pristine Co(0001), surface Co atom (bonded to H and 9 Co, and to B of the adsorbate; 0.1 Å above the adsorbate-free surface's top heavy atom; one of 2 alike) beside the adsorbed product of the step B2H6 → H* + B2H5* (B2H6 dissociates at its B-H bond), adsorbed at a surface density of 1.19 × 10¹⁴ per cm²; PBEsol ΔSCF on r2SCAN+rVV10 geometries (remark: its lab check passed, but had no case like this; its calibration, in a metal, may not carry over; the product may have lower forms; about the mean of a spin-split line); core-level Co 2p3/2 binding energy (from the Fermi level, calibrated to one measured line): 778.22 eV